Crystal; Case; Functional; Remark; Saturation coverage, until sites run out or further molecules gain over 0.5 eV less than the first [molecules per nm²]
amorphous SiO2 with a methylated surface, used as a model of SiOCH, having 2.8 Si-CH3 and 1.4 OH per square nanometer; inhibitor layer of 1,3-diisopropylimidazol-2-ylidene (bound by IiPr + H* → C9H17N2*), A = 1.45 nm² per cell; r²SCAN+rVV10; "this method missed its lab check on layers' densities and losses; one more molecule would fit; one patch of a glass that a learned potential made; the slab may have a lower form"; 0.7